[PBE0-D3(BJ)] the gas-phase reaction RuF6 → RuF5 + F: length of the Ru-F bond to the dissociating ligand before dissociation = 1.808 Å, total WMBO to the leaving ligand = 0.74, relaxed stretching force constant of the bond being broken = 181 N/m, sum of Bader atomic charges over the leaving ligand in the reactant = -0.46 e, non-ZPE-corrected dissociation energy to fragments in their unrelaxed geometries = 203 kJ mol⁻¹
[PBE0-D3(BJ)] gas-phase reaction RuF4 → RuF3 + F: length of the Ru-F bond to the dissociating ligand before dissociation = 1.836 Å, total WMBO to the leaving ligand = 0.72, relaxed stretching force constant of the bond being broken = 455 N/m, sum of Bader atomic charges over the leaving ligand in the reactant = -0.56 e, non-ZPE-corrected dissociation energy to fragments in their unrelaxed geometries = 365 kJ mol⁻¹